Calculated properties

CdZn3O4 [P3m1] by AM05 (remark: doubtful: it includes the strain energy of another functional's geometry) -> energy of formation -1.28 eV per atom
B6N5As [Cm] by SCAN (remark: doubtful: it includes the strain energy of another functional's geometry) -> energy of formation -0.67 eV per atom
Te2MoSe9 [Cmmm] by r²SCAN -> density of states within about 0.4 eV of the Fermi level 1.004 states/eV per atom
CoSnO3 [R-3] by PBEsol (remark: not the ground state; doubtful) -> density of states within about 0.2 eV of the Fermi level 0.447 states/eV per atom